We ran HSE06@PBE on a (001)-oriented Ga₂Ge₂O₇ surface (space group No. 15) (d_slab = 9.3 Å) and found that its electron affinity is 4.20 eV.
When the (11-20) surface of Li2NbBiO6 (space group R-3) (10.4 Å film) is calculated with BLYP, the electron affinity is 6.04 eV.
When a (110)-oriented aluminum antimonide surface (d_slab = 13.1 Å) is calculated with RPBE+D3, the electron affinity is 4.10 eV. In the lab, the (110) surface of AlSb (F-43m) shows an electron affinity of 3.65 eV (single crystal, (110) face, photoelectric threshold minus gap).
We ran rev-vdW-DF2 on a two-dimensional crystal of Ni₃Cl₅Br (space group No. 8) (layer count 2) (remark: doubtful) and found that its electron affinity is 5.93 eV.
We ran HSE06@PBE on a (112̄0)-oriented GeSi₅ surface (space group No. 156) (7.8-Å-thick slab passivated with hydrogen) and found that its electron affinity is 3.24 eV.
When a (101̄0)-oriented w-boron nitride surface (space group No. 186) (d_slab = 19.9 Å) is calculated with r2SCAN meta-GGA, the electron affinity is 2.29 eV. As measured, BN (cubic, F-43m) has an electron affinity of -0.3 eV.
We ran r²SCAN+rVV10 on a two-dimensional crystal of BiScSTe₂ (space group No. 160) (1 ML) (remark: doubtful) and found that its electron affinity is 5.04 eV.
When a sheet of SnGeSb4Te8 (space group P2/m) (2 layers) is calculated with DFT-LDA, the electron affinity is 4.28 eV.